{"formula": "α-cristobalite SiO2(101) with 4.9 single silanols per nm²", "case": "C atom (in a molecule with no bond to the surface; bonded to H, O and C) of intact adsorbed benzaldehyde, coverage 0.61 per nm²", "xc": "r2SCAN on r2SCAN+rVV10 geometries", "remark": "less sure, as electrons probably drifted into a level that the hole pulls down", "Bader atomic charge q(C) in the core-hole final state, hole charge counted [e]": -0.15, "Bader electrons gained by the adsorbate upon core-hole creation (overestimates the charge transfer)": 0.12}
{"formula": "H-terminated Si(100)-(2×1) (one H per dimer atom)", "case": "C atom (in C2H5; bonded to 2 H and C, and to Si of the surface) of reacted C2H4 (turned into C2H5 (with H from the slab, on Si)), adsorbed at a surface density of 0.85 × 10¹⁴ per cm²", "xc": "r2SCAN on r2SCAN+rVV10 geometries", "remark": "other products may be lower", "ground-state QTAIM charge of C [e]": -0.60, "Bader atomic charge q(C) in the core-hole final state, hole charge counted [e]": -1.36, "Bader electrons gained by the adsorbate upon core-hole creation (overestimates the charge transfer)": 0.30}
{"formula": "clean W(110) surface", "case": "C atom (in C8H13Pt; bonded to 3 H and Pt) of reacted Pt(MeCp)Me3 (split into C8H13Pt (on W) and CH3 (on W)), adsorbed at a surface density of 0.88 × 10¹⁴ per cm²", "xc": "r2SCAN on r2SCAN+rVV10 geometries", "remark": "other products may be lower", "ground-state QTAIM charge of C [e]": -0.16, "Bader atomic charge q(C) in the core-hole final state, hole charge counted [e]": -1.08, "Bader electrons gained by the adsorbate upon core-hole creation (overestimates the charge transfer)": 0.81}
{"formula": "Ru(0001)-p(2×2)-O (θ = 1/4, hcp sites)", "case": "C atom (in C3H9Si; bonded to 3 H and Si; one of 3 alike) of reacted SiMe3Cl (split into C3H9Si (on O) and Cl (on Ru)), adsorbed at a surface density of 0.99 × 10¹⁴ per cm²", "xc": "r2SCAN on r2SCAN+rVV10 geometries", "remark": "other products may be lower", "ground-state QTAIM charge of C [e]": -0.75, "Bader atomic charge q(C) in the core-hole final state, hole charge counted [e]": -1.42, "Bader electrons gained by the adsorbate upon core-hole creation (overestimates the charge transfer)": 0.30, "spread of the C 1s initial-state shifts across like atoms (highest minus lowest) [eV]": 0.06}
{"formula": "hydroxylated α-Al2O3(0001), with 15.3 bridging OH per nm²", "case": "C atom (in C4H10Al; bonded to 2 H, C and Al; one of 2 alike) of the adsorbed product of the step O-H* + AlEt3 → O-AlEt2* + C2H6, coverage 0.73 per nm²", "xc": "r2SCAN on r2SCAN+rVV10 geometries", "remark": "the product may have lower forms", "ground-state QTAIM charge of C [e]": -0.62, "Bader atomic charge q(C) in the core-hole final state, hole charge counted [e]": -1.28, "Bader electrons gained by the adsorbate upon core-hole creation (overestimates the charge transfer)": 0.10, "spread of the C 1s initial-state shifts across like atoms (highest minus lowest) [eV]": 0.07}
{"formula": "clean β-Si3N4(0001) surface", "case": "C atom (in C2H5S; bonded to 3 H and C) of reacted EtSH (split into C2H5S (on N and Si) and H (on Si)), adsorbed at a surface density of 0.67 × 10¹⁴ per cm²", "xc": "r2SCAN on r2SCAN+rVV10 geometries", "remark": "the surface is metastable, as it has a lower form; other products may be lower", "ground-state QTAIM charge of C [e]": -0.03, "Bader atomic charge q(C) in the core-hole final state, hole charge counted [e]": -1.10, "Bader electrons gained by the adsorbate upon core-hole creation (overestimates the charge transfer)": 0.20}
{"formula": "bare RuAl(110)", "case": "C atom (in C8H10O2Ru; bonded to 3 C and Ru; one of 2 alike) of reacted tricarbonyl(2,3-dimethylbutadiene)ruthenium (split into C8H10O2Ru (on Al and Ru) and CO (on Ru)), coverage 1.00 per nm²", "xc": "r2SCAN on r2SCAN+rVV10 geometries", "remark": "other products may be lower", "ground-state QTAIM charge of C [e]": -0.15, "spread of the C 1s initial-state shifts across like atoms (highest minus lowest) [eV]": 0.12}
{"formula": "bare Mo(110)", "case": "C atom (bonded to 3 H and C; one of 3 alike) of intact adsorbed AlEt3, coverage 0.89 per nm²", "xc": "r2SCAN on r2SCAN+rVV10 geometries", "remark": "at best metastable, as a reacted form is lower", "ground-state QTAIM charge of C [e]": 0.00, "Bader atomic charge q(C) in the core-hole final state, hole charge counted [e]": -1.10, "Bader electrons gained by the adsorbate upon core-hole creation (overestimates the charge transfer)": 0.57}
{"formula": "hydroxylated monoclinic HfO2(-111), with 2.3 terminal OH and 2.3 bridging OH per nm²", "case": "C atom (in C8H20HfN2; bonded to 3 H and C; one of 4 alike) of the adsorbed product of the step O-H* + O-Hf(NEt2)3* → (O)2Hf(NEt2)2* + HNEt2 (earlier: Hf(NEt2)4 binds at O-H and loses NEt2 as HNEt2), coverage 0.76 per nm²", "xc": "r2SCAN on r2SCAN+rVV10 geometries", "remark": "the product may have lower forms", "ground-state QTAIM charge of C [e]": 0.01, "Bader atomic charge q(C) in the core-hole final state, hole charge counted [e]": -1.09, "Bader electrons gained by the adsorbate upon core-hole creation (overestimates the charge transfer)": 0.15, "spread of the C 1s initial-state shifts across like atoms (highest minus lowest) [eV]": 0.53}
{"formula": "gaseous tetrakis(diethylamido)zirconium (Zr(NEt2)4)", "case": "C atom (bonded to 2 H, N and C; one of 8 alike), gas phase, single molecule", "xc": "r2SCAN on r2SCAN+rVV10 geometries", "ground-state QTAIM charge of C [e]": 0.42, "Bader atomic charge q(C) in the core-hole final state, hole charge counted [e]": -0.72, "spread of the C 1s initial-state shifts across like atoms (highest minus lowest) [eV]": 0.45}
{"formula": "monoclinic ZrO2(-111) hydroxylated to 4.5 bridged OH groups/nm²", "case": "C atom (in C5HF6O2; bonded to O and 2 C; one of 2 alike) of reacted hexafluoroacetylacetone (enol) (split into C5HF6O2 (on Zr) and H (on O)), adsorbed at a surface density of 0.75 × 10¹⁴ per cm²", "xc": "r2SCAN on r2SCAN+rVV10 geometries", "remark": "other products may be lower", "ground-state QTAIM charge of C [e]": 0.94, "spread of the C 1s initial-state shifts across like atoms (highest minus lowest) [eV]": 0.07}
{"formula": "gaseous tetrakis(dimethylamido)molybdenum (Mo(NMe2)4)", "case": "C atom (bonded to 3 H and N; one of 8 alike), gas phase, single molecule", "xc": "r2SCAN on r2SCAN+rVV10 geometries", "ground-state QTAIM charge of C [e]": 0.35, "Bader atomic charge q(C) in the core-hole final state, hole charge counted [e]": -0.75}
{"formula": "bare NiAl(110)", "case": "C atom (bonded to 2 H, O and C) of intact adsorbed EtOH, coverage 1.08 per nm²", "xc": "r2SCAN on r2SCAN+rVV10 geometries", "remark": "the hole is probably overscreened in this small cell", "Bader atomic charge q(C) in the core-hole final state, hole charge counted [e]": -0.64, "Bader electrons gained by the adsorbate upon core-hole creation (overestimates the charge transfer)": 0.45}
{"formula": "clean Ir(111) surface", "case": "C atom (bonded to 3 H and N; one of 3 alike) of intact adsorbed NMe3, adsorbed at a surface density of 0.98 × 10¹⁴ per cm²", "xc": "r2SCAN on r2SCAN+rVV10 geometries", "ground-state QTAIM charge of C [e]": 0.28, "Bader atomic charge q(C) in the core-hole final state, hole charge counted [e]": -0.81, "Bader electrons gained by the adsorbate upon core-hole creation (overestimates the charge transfer)": 0.39}
{"formula": "bare (010) surface of NiSi (space group Pnma, b < a and b < c)", "case": "C atom (bonded to 3 H and N; one of 3 alike) of intact adsorbed AlH3(NMe3), adsorbed at a surface density of 0.89 × 10¹⁴ per cm²", "xc": "r2SCAN on r2SCAN+rVV10 geometries", "remark": "the thin slab distorts; the surface is metastable, as it has a lower form; at best metastable, as a reacted form is lower; the hole is probably overscreened in this small cell", "Bader atomic charge q(C) in the core-hole final state, hole charge counted [e]": -0.82, "Bader electrons gained by the adsorbate upon core-hole creation (overestimates the charge transfer)": 0.67}
{"formula": "OH-terminated amorphous InGaZnO4 (6.9 OH nm⁻²)", "case": "C atom (bonded to 3 H and Al; C-Al 1.95 Å) of intact adsorbed AlMe2Cl, adsorbed at a surface density of 0.86 × 10¹⁴ per cm²", "xc": "r2SCAN on r2SCAN+rVV10 geometries", "remark": "one small patch, and a learned potential made the glass; the surface is metastable, as it has a lower form; a bond of the surface opens", "ground-state QTAIM charge of C [e]": -0.66, "Bader atomic charge q(C) in the core-hole final state, hole charge counted [e]": -1.36, "Bader electrons gained by the adsorbate upon core-hole creation (overestimates the charge transfer)": 0.10}